| compound | symmetry | system | theory | remark | substitution energy [eV] |
|---|---|---|---|---|---|
| Pt9Mg2Sb | P4/mmm, No. 123 | Li-for-Mg substitution (LiMg), 1 in 8 | PET-OMAD-S (machine-learned potential) | - | 0.83 |
| RhSbS3 | - | Ni-for-Rh substitution (NiRh) in a sheet, 1 in 8 | r2SCAN meta-GGA | - | 0.37 |
| Sn3InPt12 | P4/mmm, No. 123 | Pd-for-Pt substitution (PdPt) (site 1 of 5), 1 in 24 | r²SCAN+rVV10 | - | -0.11 |
| PtLaAs | P63/mmc, No. 194 | Ag-for-Pt substitution (AgPt), 1 in 8 | DFT (PBEsol) | - | 1.43 |
| rhombohedral Bi | R-3m | As substituting for Bi, 1 in 32 | r2SCAN meta-GGA | - | 0.13 |
| MoSi5C6 | P3m1, No. 156 | Ga-for-Si substitution (GaSi) (site 4 of 5), 1 in 20 | HSE06 hybrid DFT | - | 2.09 |
| MgCaGe | P4/nmm, No. 129 | Sb-for-Ge substitution (SbGe), 1 in 8 | SevenNet-l3i5 (machine-learned potential) | - | -0.47 |
| AuBaO2 | P63/mmc, No. 194 | F-for-O substitution (FO), 1 in 16 | SevenNet-l3i5 (machine-learned potential) | - | -2.46 |
| YBa2B2O6Cl | P21/m, No. 11 | Lu-for-Y substitution (LuY), 1 in 4 | DFT (PBEsol) | - | 0.21 |
| HfGe4SiN8 | R3m, No. 160 | O-for-N substitution (ON) (next to 1 Si), 1 in 32 | vdW-DF2 | doubtful: it includes the strain energy of another functional's geometry | -3.06 |
| Zr4N3 | P-1, No. 2 | C-for-N substitution (CN) (site 1 of 2), 1 in 12 | HSE06 hybrid DFT | - | 1.46 |
| Ti3AgS6 | P-31c | Se substituting for S, 1 in 24 | PET-OMat-S (machine-learned potential) | - | 0.32 |
| RhTi2 | I4/mmm, No. 139 | Ta-for-Rh substitution (TaRh), 1 in 9 | SevenNet-l3i5 (machine-learned potential) | - | 2.57 |
| ordered Cs0.5Rb0.5LaO2 | P-6m2, No. 187 | Hf-for-La substitution (HfLa), 1 in 8 | DFT (PBEsol) | - | 1.03 |
| Sn7Ir3 | Im-3m, No. 229 | Fe-for-Ir substitution (FeIr), 1 in 12 | r²SCAN+rVV10 | - | 1.52 |
| InGa3As4 | Pm | Hg substituting for Ga (site 1 of 3), 1 in 12 | r²SCAN+D3(BJ) | - | 1.63 |
| ordered Rb0.5K0.5SbS2 | C2, No. 5 | Ge-for-Sb substitution (GeSb) (site 2 of 2), 1 in 8 | r²SCAN+rVV10 | - | 0.72 |
| Sn2In3AuNi6 | Pmm2, No. 25 | Si-for-Sn substitution (SiSn) (site 1 of 2), 1 in 4 | r²SCAN+SOC | doubtful: it includes the strain energy of another functional's geometry | 0.06 |
| rhombohedral graphite (carbon) | R-3m, No. 166 | substitutional Cl (ClC), 1 in 64 | r²SCAN+rVV10 | doubtful: the cell's symmetry or starting geometry may have kept it from a lower structure | 8.31 |
| NiAs-type AlAs | P63/mmc | Cd substituting for Al, 1 in 24 | r²SCAN-L | doubtful: it includes the strain energy of another functional's geometry | 1.09 |
| AlNiIrZr | F-43m, No. 216 | Zn-for-Al substitution (ZnAl), 1 in 8 | PET-OMat-S (machine-learned potential) | - | 0.80 |
| MoCuAl4 | P4/mmm | Mn substituting for Cu, 1 in 4 | PET-OMat-S (machine-learned potential) | - | 1.17 |
| Bi3InTe6 | Cm | Zr substituting for Bi (site 3 of 3), 1 in 9 | rVV10 | doubtful | -0.98 |
| Ga5InN3As3 | P3m1, No. 156 | C-for-N substitution (CN) (site 1 of 3), 1 in 12 | HSE06 hybrid DFT | - | 1.27 |
| Sn3Ge7Si2 | Cm, No. 8 | As-for-Ge substitution (AsGe) (site 3 of 7), 1 in 21 | MS0 | doubtful: it includes the strain energy of another functional's geometry | 0.49 |
| SnSi2Ge3 | P21, No. 4 | Bi-for-Sn substitution (BiSn), 1 in 4 | DFT (PBEsol) | doubtful | 0.87 |
| Al3MnSc3Si2 | P31m, No. 157 | Ge-for-Si substitution (GeSi), 1 in 6 | HSE06 hybrid DFT | not the ground state; doubtful | -0.07 |
| La4Ge3 | I-43d | Bi substituting for Ge, 1 in 12 | HSE06 hybrid DFT | - | -0.30 |
| Ir4InSe8 | I-4m2 | Rh substituting for Ir, 1 in 8 | HSE06 hybrid DFT | - | -0.72 |
| Sn2GaSb | I-42d, No. 122 | In-for-Ga substitution (InGa), 1 in 8 | r2SCAN meta-GGA | - | 0.19 |
| SnSrF6 | R-3, No. 148 | Ga-for-Sn substitution (GaSn), 1 in 4 | r2SCAN meta-GGA | - | 3.49 |
| Zn2Mg2BaGe2 | R-3m, No. 166 | Sb-for-Ge substitution (SbGe), 1 in 8 | PET-MAD-S 1.6 (machine-learned potential) | - | -0.09 |